Zn3SSeTe (space group Cm); PBE; mean distance from Zn to its 4 nearest neighbours 2.510 Å
Mg2Zn2S2SeTe (space group #6), 1/1 superlattice; PBE; mean distance from Zn to its 4 nearest neighbours 2.497 Å; mean distance from Mg to its 4 nearest neighbours 2.568 Å
Zn2Cd2S2TeSe (space group #42), 1/1 superlattice; PBEsol; mean distance from Zn to its 4 nearest neighbours 2.449 Å